First-principles data

Ga4SrS7 (space group C2/c) / r2SCAN+rVV10 / volume per atom: 24 Å³/atom
GaZn2Y3 (space group C2/m) / r2SCAN / volume per atom: 23 Å³/atom
CoLuBN (space group P4/nmm), same cell size and shape as YCoBN / r2SCAN / average nearest-neighbor distance: 1.858 Å / mean bond length between the Lu site and its 5 nearest neighbours: 2.426 Å
L12 Ir3Nb, uniaxially strained by +3% along [110], zero transverse strain / rev-vdW-DF2 / DOS near EF (about ±0.2 eV): 0.433 states/eV per atom / mean Fermi speed: 5.755 10⁵ m/s / E_strain: 24.00 meV per atom / uniaxial normal stress (compression negative): 16.43 GPa
Fr2KLaI6 (space group Fm-3m) / r2SCAN (remark: without LO-TO splitting) / maximum zone-center phonon frequency (no LO-TO splitting): 147 cm^-1
LaAsO4 (space group I41/amd) / PET-OMAD-S (machine-learned potential) / Tr(κL)/3 at 300 K: 3.717 W m-1 K-1 / in-plane (⊥ c) lattice thermal conductivity at 300 K: 2.938 W m-1 K-1 / κph ∥ c at 300 K: 5.277 W m-1 K-1 / average lattice thermal conductivity of the isotopically pure crystal at 300 K: 3.722 W m-1 K-1
Zn4CdSe4Te (space group R3m) / PBEsol / E_f: -0.6 eV atom⁻¹
IrFe3Sc2 (space group R-3m) / PBEsol / a: 4.842 Å / lattice parameter c: 12.57 Å / density ρ: 8.776 g/cc / average nearest-neighbor distance: 2.580 Å
AlGa5P2As4 (space group R3) / PBEsol / minimum optical phonon frequency ω_min at the Γ point (imaginary modes negative): 61.21 cm^-1
MgNaRbO2 (space group C2/c), +1.5% (001) biaxial strain / r2SCAN+D3(BJ) / volume per atom: 16 Å³/atom
Mg4SnGeO8 (space group P3m1) / PBEsol / volume per atom: 12 Å³/atom
ZnCu2CdO4 (space group P-42m) / r2SCAN / calculated band-gap energy: 0.5 eV
CaBaSbF (space group P4/nmm) / r2SCAN+SOC / conduction-band effective mass: 0.74 m_e
Cs3FrBr4 (space group Cmmm), (010) biaxial strain, ε∥ = -2.25%, ε⊥ = 0 / r2SCAN / minimum optical phonon frequency ω_min at the Γ point (imaginary modes negative): 20.41 cm^-1 / direction-averaged optical dielectric constant: 2.530 / mean long-wavelength refractive index: 1.591
PdHf2Si2 (space group Immm) / PET-OMat-S (machine-learned potential) / minimum optical phonon frequency ω_min at the Γ point (imaginary modes negative): 90.56 cm^-1
Lu4O (space group Pm-3m) / PET-OMAD-S (machine-learned potential) / volume per atom: 21 Å³/atom